DFT results

Task: estimate the transition-state theory on rev-vdW-DF2//r2SCAN+rVV10 result for the reaction O-H* + RuCp2 → O-Ru(C5H5)* + CpH (RuCp2 = bis(cyclopentadienyl)ruthenium) on OH-terminated amorphous SiO2 (4.1 OH nm⁻²) (1.45 nm² slab cell, gas phase at 10 Pa) (remark: this method missed its lab check on sticking probabilities; includes a surface proton's move; one patch of a glass that a learned potential made; the reference surface relaxed to a lower form; the slab has a lower form).
Answer: log kb (base 10, backward reaction, s⁻¹) at 250 °C 12.3

Task: estimate the transition-state theory on HSE06-D3(BJ)//r2SCAN+rVV10 (no better than guessing on published processes) result for the initial uptake of PCl3 with no inhibitor on Cl/Si(100)-(2×1) (1 Cl per dimer atom) vs a-SiO2 (OH density 4.1 nm⁻²) (precursor gas at 10 Pa) (remark: r2SCAN+rVV10 missed its lab check on sticking probabilities; first steps on ideal surfaces, not a film's selectivity; one patch of a glass that a learned potential made; the limits are for a further step that takes 1 s or no time; the slab has a lower form; this approach missed its lab check on selectivity).
Answer: lower bound of the common logarithm of the Cl-terminated Si to SiO2 uptake-rate ratio at T = 400 °C -14.3, lower bound of the common logarithm of the Cl-terminated Si to SiO2 uptake-rate ratio at T = 500 °C -14.2, lower bound of the common logarithm of the Cl-terminated Si to SiO2 uptake-rate ratio at T = 600 °C -14.1, upper bound on log10 of the ratio of the uptake rate on Cl-terminated Si to that on SiO2 at 400 °C -7.6, upper bound on log10 of the ratio of the uptake rate on Cl-terminated Si to that on SiO2 at 500 °C -6.6 and upper bound on log10 of the ratio of the uptake rate on Cl-terminated Si to that on SiO2 at 600 °C -5.8

Q: What does r2SCAN give for interstitial O in amorphous In-Ga oxide (In:Ga = 1:2) (charge 0, as a peroxide ion, with O bonded to Ga at 1.90 Å, Ga at 2.05 Å, and O bonded to Ga at 1.97 Å, Ga at 2.01 Å) (remark: a learned potential made the glass)?
A: The bond distance R_O–O is 1.469 Å, the wavenumber of the highest harmonic normal mode of the defect in a frozen host is 888 1/cm and the avg. Bader charge per atom of that O is -0.70 e.

Q: What does HSE06 give for tetragonal P42/nmc HfO2 with Gd and Ta substituting 12.5% and 12.5% of the cations, respectively (relaxed lattice parameters and positions (zero stress), one Hf24Gd4Ta4O64 SQS, no configurational averaging) (remark: not checked against measurements; the tetragonal cell is distorted, and is tetragonal only on average; 4f levels left out)?
A: The computed Eg (counting any defect levels) is 5.33 eV.